DFT results

* MgZnGeSeS3 [P1]: r²SCAN cell volume per atom 23 Å3/atom